DFT results

BaSrCa3 (Cmcm) by r2SCAN => occupation n_5p per Ba atom 6.0, DOS-weighted average of E − E_F over occupied Ba 5p states -14.42 eV